First-principles data

Task: estimate the DFT-r2SCAN result for a (10-10)-oriented surface of AlCNb2 MAX phase.
Answer: r2SCAN-calculated hydrogen adsorption energy ΔE_H -0.69 eV

Q: What does DFT-r2SCAN give for a (100)-oriented surface of monoclinic BiRhSb (space group #14)?
A: The r2SCAN-calculated hydrogen adsorption energy ΔE_H is -0.17 eV, the r2SCAN-calculated sulfur adsorption energy ΔE_S is -0.21 eV and the r2SCAN adsorption energy of H relative to that of S is 0.04 eV.

Task: estimate the DFT-r2SCAN result for a (012)-oriented surface of monoclinic Pd7Se2 (space group #14).
Answer: r2SCAN-calculated hydrogen adsorption energy ΔE_H -0.48 eV, r2SCAN-calculated sulfur adsorption energy ΔE_S -0.80 eV and r2SCAN adsorption energy of H relative to that of S 0.32 eV

Q: What does DFT-r2SCAN give for a (10-10)-oriented surface of hexagonal Zn3Zr (space group #194) (slab: large)?
A: The r2SCAN-calculated hydrogen adsorption energy ΔE_H is -0.40 eV.

Task: estimate the DFT-r2SCAN result for a (110)-oriented surface of tetragonal Hf3Sb (space group #82).
Answer: r2SCAN-calculated hydrogen adsorption energy ΔE_H -1.24 eV

Task: estimate the DFT-r2SCAN result for a (110)-oriented surface of Heusler Co2SnZr.
Answer: r2SCAN-calculated hydrogen adsorption energy ΔE_H -1.02 eV, r2SCAN-calculated sulfur adsorption energy ΔE_S -3.536 eV and r2SCAN adsorption energy of H relative to that of S 2.52 eV

Q: What does DFT-r2SCAN give for a (0001)-oriented surface of hexagonal RhTe2Zr6 (space group #189) (slab: large)?
A: The r2SCAN-calculated hydrogen adsorption energy ΔE_H is -0.96 eV.

Task: estimate the DFT-r2SCAN result for a (001)-oriented surface of monoclinic Co2NZr6 (space group #12) (slab: large).
Answer: r2SCAN-calculated hydrogen adsorption energy ΔE_H -1.08 eV

Task: estimate the DFT-r2SCAN result for a (20-1)-oriented surface of monoclinic Cu2Te3Zr (space group #12) (slab: large).
Answer: r2SCAN-calculated hydrogen adsorption energy ΔE_H 0.91 eV, r2SCAN E_ad(CO) -0.79 eV and ΔE(H*) − ΔE(CO*) computed with r2SCAN 1.70 eV

Task: estimate the DFT-r2SCAN result for a (10-12)-oriented surface of trigonal C3Hf2Nb (space group #164).
Answer: r2SCAN-calculated hydrogen adsorption energy ΔE_H -0.30 eV

Q: What does DFT-r2SCAN give for a (10-14)-oriented surface of rhombohedral As2CaTi (space group #166)?
A: The r2SCAN-calculated hydrogen adsorption energy ΔE_H is 0.26 eV, the r2SCAN-calculated nitrogen adsorption energy ΔE_N is 0.60 eV and the r2SCAN adsorption energy of H relative to that of N is -0.339 eV.